Computed values

Task: estimate the r²SCAN+rVV10 result for a bilayer of boron phosphide on MoSSe (Se-Mo-S from the bottom) in AbA Ab stacking (stacking sequence read from the bottom up, capital letters denote anions, lattice-matched by strain) (remark: not checked against measurements).
Answer: energy vs. the AbA Bc stacking 44.91 meV per unit cell, interlayer separation measured between the facing planes of atoms 3.680 Å and electrostatic potential difference (vacuum above minus vacuum below) -631.5 mV

Task: estimate the HSE06 result for V_As close to the interface of Al2O3 and As-terminated In0.5Ga0.5As(001) (at 6.8 Å into In0.5Ga0.5As off interface 1, the As-terminated In0.5Ga0.5As (001) upper face bordering Al2O3, with bonds to 2 Ga and 2 In) (remark: one site in one model; the defect moves or rebonds away from this site; includes a wider rearrangement of the stack; not converged with the cell's size; this method missed its lab check).
Answer: effective U for charge state -2 -0.37 eV

Task: estimate the r2SCAN result for PtAl2 (space group Fm-3m) (fluorite phase, compressive loading parallel to [111], uniaxial stress condition) (remark: past the first instability in r2SCAN).
Answer: Al–Al bond length (most elongated bond, 8% compressive strain) 3.067 Å, Al–Al bond length (most elongated bond, 10% compressive strain) 3.103 Å, Al–Al bond length (most elongated bond, 12% compressive strain) 3.140 Å, Al–Al bond length (most elongated bond, 14% compressive strain) 3.178 Å, Al–Al bond length (most elongated bond, 16% compressive strain) 3.220 Å and Al–Al bond length (most elongated bond, 18% compressive strain) 3.265 Å

Q: What does r2SCAN give for an O atom (bonded to 5 Zn; to 4 Zn without the defect; 3.26 Å from the defect) at an O vacancy (charge 0; the missing O was bonded to 1 Ga and 3 Zn; nearest metals Zn at 1.5 Å, Zn at 1.6 Å, Zn at 1.6 Å, Ga at 2.6 Å and Zn at 3.2 Å) in amorphous oxide of Ga and Zn in the atomic ratio 1:5 (remark: not checked against measurements; a learned potential made the glass; with the core hole its sign may differ)?
A: The O 1s binding energy shift in the initial-state approximation, relative to the O mean in the pristine film is 0.36 eV and the defect-induced initial-state shift in the O 1s binding energy of the same atom is -0.02 eV.

Q: What does PBEsol with spin-orbit coupling give for a CuInP2S6-type CuInP2Se6 monolayer (biaxial strain ε = +2%, optimized from a polar starting geometry, P↑) (remark: not checked against measurements)?
A: The Γ-point valence band edge referenced to the upper vacuum level is -5.470 eV and the E_CBM(Γ) − E_vac (top side) is -4.608 eV.

Task: estimate the RPBE//r²SCAN+rVV10 result for the reaction PH2* + H* → PH* + H2(g) (elimination from an adsorbed fragment; the group's H leaves with the other site's H) at neighbouring atoms of two dimers in one row (Ge-PH2 and Ge-H) on Ge(001)-(2×1):H surface, apart from the reacting sites (lateral cell area of 2.56 nm²) (remark: not checked against measurements; the path's product lies well above the lowest).
Answer: ΔE_rxn (separated products) 1.77 eV

Q: What does HSE06-D3(BJ)//r²SCAN+rVV10 give for the reaction Al(THF)2* + 3 F* → Al vacancy + AlF3(THF)2(g) at a top Al atom (originally bonded to 3 F and 3 O) on fluorinated α-Al2O3 (0001) surface with an F coverage of 10.2 nm⁻² (reconstructed surface, 1.37 nm² cell) (remark: not checked against measurements; a state may be metastable; the surface has many rebuilt forms, and lower ones may exist)?
A: The E_des of the etch product is 4.84 eV.

Task: estimate the r²SCAN+rVV10//rev-vdW-DF2 result for N adsorbed on the Ir(111) surface with 1.9 preadsorbed EtCp ligands per nm² (lateral cell area: 1.61 nm²) (remark: the same calculation in rev-vdW-DF2 missed its lab check on clean surfaces).
Answer: formation energy w.r.t. NH3(g) + H2(g) 0.66 eV